According to B2GP-PLYP-D3(BJ)//ωB97X-D3(BJ), gaseous SeH(NEt2) (name: (diethylamido)hydridoselenium) (remark: not checked against measurements; the ion is at best metastable) has an AIE of 7.43 eV.
At the CCSD(T)//ωB97X-D3(BJ) level, gaseous GaCl2(NEtMe) (name: dichloro(ethylmethylamido)gallium) (remark: not checked against measurements) shows an AIE of 8.38 eV, an EA_ad of 1.12 eV and an anion VDE of 2.25 eV.
At the ωB97M-V//ωB97X-D3(BJ) level, gaseous LaCl(OEt) (name: chloro(ethoxo)lanthanum) (remark: not checked against measurements) shows an AIE of 5.19 eV.
According to ωB97M-V//ωB97X-D3(BJ), gaseous AlMe(hmds) (name: (bis(trimethylsilyl)amido)(methyl)aluminium) (remark: not checked against measurements) has an adiabatic ionization potential with rearrangement of the cation of 5.21 eV.
According to r²SCAN-D4//ωB97X-D3(BJ), gaseous dmap (name: 1-dimethylamino-2-propoxyl radical) (remark: not checked against measurements) has an adiabatic ionization potential with rearrangement of the cation of 4.63 eV.
According to ωB97M-V//ωB97X-D3(BJ), gaseous Zr(NHtBu)(OMe)2 (name: (tert-butylamido)dimethoxozirconium) (remark: not checked against measurements) has an adiabatic ionization potential with rearrangement of the cation of 5.54 eV.
At the ωB97M-V//ωB97X-D3(BJ) level, gaseous PtCl(tmeda) (name: chloro(tetramethylethylenediamine)platinum) (remark: not checked against measurements) shows an AIE of 5.93 eV.